DFT results

aluminum arsenide, under 6 GPa pressure / PBEsol / bulk modulus B: 97 GPa [experiment: AlAs (zincblende, F-43m) at ambient pressure: bulk modulus 74 GPa]
AgCd2GaTe4 (space group I-42m), (001) biaxial strain, ε = +1% / HSE06 / cell volume per atom: 33.3 A^3/atom
BaSrCuAs2 (space group Cmc21), +1.5% [001]/[010] shear strain / r2SCAN (remark: doubtful: it relaxed to a cell whose proportions differ from the given one's by over 8%) / wavenumber of the lowest-lying optical phonon at the Brillouin zone centre (negative if imaginary): 43.12 cm^-1
Zr2GeSnO8 (space group I-4) / r2SCAN / cell volume per atom: 11.0 A^3/atom
ordered HgSe0.25Te0.75 (space group P-4m2) / r2SCAN / wavenumber of the lowest-lying optical phonon at the Brillouin zone centre (negative if imaginary): 12.37 cm^-1
YScIn2N4 (space group C2/m), +2.4% (001) biaxial strain, out-of-plane dimension fixed / HSE06 / calculated direct gap Eg,dir: 2.818 eV
LuIr4Au (space group F-43m) / HSE06 / wavenumber of the lowest-lying optical phonon at the Brillouin zone centre (negative if imaginary): -53.39 cm^-1
MoRuSi (space group I4mm) / TM / electronic density of states near the Fermi level (within about 0.2 eV): 0.586 states/eV per atom / average Fermi velocity: 3.818 10⁵ m/s
NaBaP (space group P4/nmm) / r2SCAN / calculated direct gap Eg,dir: 0.870 eV
CuAgB2S2Se2 (space group C2), (010) biaxial strain, ε = -0.8% / PBEsol / E_strained − E_unstrained: 0.790 meV/atom / average in-plane stress (tensile positive): -0.995 GPa
ordered Ba0.125Sr0.875Sn2 (space group Pm) / HSE06 / formation energy from the elements: -0.50 eV atom⁻¹
ordered Cu3Sn0.5Ge0.5 (space group P-6m2) / r2SCAN-L / electronic density of states near the Fermi level (within about 0.2 eV): 0.277 states/eV per atom